First-principles data

RPBE on r2SCAN geometries run on Pd2Si (space group P-62m, no. 189), vacancy-mediated migration of Zn, substitutional on the Pd site, paired with a Pd vacancy, chemical potentials limited by the elemental phases or spontaneous vacancy formation, competing compounds neglected (remark: the same calculation in r2SCAN missed its lab check; diffusion in real samples may be far faster) finished: activation energy of diffusion with equilibrium vacancies (Pd-rich) = 2.36 eV, activation energy of diffusion with equilibrium vacancies (Si-rich) = 1.37 eV
optB86b-vdW on r2SCAN geometries run on RuAl (space group Pm-3m, no. 221), vacancy-mediated migration of Be, substitutional on the Ru site, paired with a Ru vacancy, chemical potentials limited by the elemental phases or spontaneous vacancy formation, competing compounds neglected (remark: the same calculation in r2SCAN missed its lab check; an upper bound; diffusion in real samples may be far faster) finished: activation energy of diffusion with equilibrium vacancies (Ru-rich) = 3.72 eV, activation energy of diffusion with equilibrium vacancies (Al-rich) = 2.47 eV
r2SCAN meta-GGA run on W2C (space group P-31m), Fe migration by the vacancy mechanism, on W's site, paired with a vacancy of W, rich limits set by the pure elements or spontaneous vacancies, ignoring other compounds (remark: this method missed its lab check; diffusion in real samples may be far faster) finished: activation energy of diffusion with equilibrium vacancies (W-rich) = 3.92 eV, activation energy of diffusion with equilibrium vacancies (C-rich) = 3.88 eV
RPBE on r2SCAN geometries run on RhAl (space group Pm-3m), In migration by the vacancy mechanism, on Rh's site, paired with a vacancy of Rh, rich limits set by the pure elements or spontaneous vacancies, ignoring other compounds (remark: the same calculation in r2SCAN missed its lab check; may not be converged with the cell's size; an upper bound; diffusion in real samples may be far faster) finished: activation energy of diffusion with equilibrium vacancies (Rh-rich) = 4.39 eV, activation energy of diffusion with equilibrium vacancies (Al-rich) = 2.81 eV
PBEsol on r2SCAN geometries run on WSi2 (space group I4/mmm, no. 139), vacancy-mediated migration of K, substitutional on the Si site, paired with a Si vacancy, chemical potentials limited by the elemental phases or spontaneous vacancy formation, competing compounds neglected (remark: the same calculation in r2SCAN missed its lab check; may not be converged with the cell's size; diffusion in real samples may be far faster) finished: activation energy of diffusion with equilibrium vacancies (W-rich) = 1.95 eV, activation energy of diffusion with equilibrium vacancies (Si-rich) = 2.62 eV
PBEsol on r2SCAN geometries run on TaC (space group Fm-3m, no. 225), vacancy-mediated migration of Fe, substitutional on the C site, paired with a C vacancy, chemical potentials limited by the elemental phases or spontaneous vacancy formation, competing compounds neglected (remark: the same calculation in r2SCAN missed its lab check; diffusion in real samples may be far faster) finished: activation energy of diffusion with equilibrium vacancies (Ta-rich) = 2.29 eV, activation energy of diffusion with equilibrium vacancies (C-rich) = 2.72 eV
optB86b-vdW on r2SCAN geometries run on VN (space group P-6m2), Au migration by the vacancy mechanism, on N's site, paired with a vacancy of N, rich limits set by the pure elements or spontaneous vacancies, ignoring other compounds (remark: the same calculation in r2SCAN missed its lab check; an upper bound; diffusion in real samples may be far faster) finished: activation energy of diffusion with equilibrium vacancies (V-rich) = 3.62 eV, activation energy of diffusion with equilibrium vacancies (N-rich) = 6.35 eV
optB86b-vdW on r2SCAN geometries run on PtAl2 (space group Fm-3m, no. 225), vacancy-mediated migration of Si, substitutional on the Al site, paired with an Al vacancy, chemical potentials limited by the elemental phases or spontaneous vacancy formation, competing compounds neglected (remark: the same calculation in r2SCAN missed its lab check; diffusion in real samples may be far faster) finished: activation energy of diffusion with equilibrium vacancies (Pt-rich) = 2.23 eV, activation energy of diffusion with equilibrium vacancies (Al-rich) = 3.56 eV
RPBE on r2SCAN geometries run on MoP (space group P-6m2, no. 187), vacancy-mediated migration of Sc, substitutional on the Mo site, paired with a Mo vacancy, chemical potentials limited by the elemental phases or spontaneous vacancy formation, competing compounds neglected (remark: the same calculation in r2SCAN missed its lab check; a structure wasn't relaxed in its final electronic state; diffusion in real samples may be far faster) finished: activation energy of diffusion with equilibrium vacancies (Mo-rich) = 5.78 eV, activation energy of diffusion with equilibrium vacancies (P-rich) = 4.52 eV
r2SCAN meta-GGA run on Ni2Si (space group Pnma), Mg migration by the vacancy mechanism, on Ni's site, paired with a vacancy of Ni, axes b < a < c, rich limits set by the pure elements or spontaneous vacancies, ignoring other compounds (remark: this method missed its lab check; diffusion in real samples may be far faster) finished: activation energy of diffusion with equilibrium vacancies (Ni-rich) = 2.44 eV, activation energy of diffusion with equilibrium vacancies (Si-rich) = 1.65 eV
optB86b-vdW on r2SCAN geometries run on Mo2C (space group Pbcn), Be migration by the vacancy mechanism, on Mo's site, paired with a vacancy of Mo, axes a < c < b, rich limits set by the pure elements or spontaneous vacancies, ignoring other compounds (remark: the same calculation in r2SCAN missed its lab check; diffusion in real samples may be far faster) finished: activation energy of diffusion with equilibrium vacancies (Mo-rich) = 4.83 eV, activation energy of diffusion with equilibrium vacancies (C-rich) = 4.55 eV
RPBE on r2SCAN geometries run on CuAl2 (space group I4/mcm, no. 140), vacancy-mediated migration of Os, substitutional on the Al site, paired with an Al vacancy, chemical potentials limited by the elemental phases or spontaneous vacancy formation, competing compounds neglected (remark: the same calculation in r2SCAN missed its lab check; diffusion in real samples may be far faster) finished: activation energy of diffusion with equilibrium vacancies (Cu-rich) = 1.80 eV, activation energy of diffusion with equilibrium vacancies (Al-rich) = 2.03 eV
RPBE on r2SCAN geometries run on HfB2 (space group P6/mmm, no. 191), vacancy-mediated migration of Cr, substitutional on the Hf site, paired with a Hf vacancy, chemical potentials limited by the elemental phases or spontaneous vacancy formation, competing compounds neglected (remark: the same calculation in r2SCAN missed its lab check; may not be converged with the cell's size; diffusion in real samples may be far faster) finished: activation energy of diffusion with equilibrium vacancies (Hf-rich) = 9.48 eV, activation energy of diffusion with equilibrium vacancies (B-rich) = 6.55 eV
r2SCAN meta-GGA run on ScAl (space group Pm-3m), Co migration by the vacancy mechanism, on Al's site, paired with a vacancy of Al, rich limits set by the pure elements or spontaneous vacancies, ignoring other compounds (remark: this method missed its lab check; the whole cell distorts, so it may depend on the cell's size; an upper bound; diffusion in real samples may be far faster) finished: activation energy of diffusion with equilibrium vacancies (Sc-rich) = 3.29 eV, activation energy of diffusion with equilibrium vacancies (Al-rich) = 4.28 eV
optB86b-vdW on r2SCAN geometries run on TiSi (space group Pnma, no. 62), vacancy-mediated migration of Co, on the Ti site, paired with a V_Ti, axes b < c < a, rich limits from the pure elements or spontaneous vacancy formation, competing phases ignored (remark: the same calculation in r2SCAN missed its lab check; diffusion in real samples may be far faster) finished: activation energy of diffusion with equilibrium vacancies (Ti-rich) = 5.99 eV, activation energy of diffusion with equilibrium vacancies (Si-rich) = 4.44 eV
optB86b-vdW on r2SCAN geometries run on TiN (space group Fm-3m, no. 225), vacancy-mediated migration of Rh, substitutional on the N site, paired with a N vacancy, chemical potentials limited by the elemental phases or spontaneous vacancy formation, competing compounds neglected (remark: the same calculation in r2SCAN missed its lab check; diffusion in real samples may be far faster) finished: activation energy of diffusion with equilibrium vacancies (Ti-rich) = 3.32 eV, activation energy of diffusion with equilibrium vacancies (N-rich) = 5.83 eV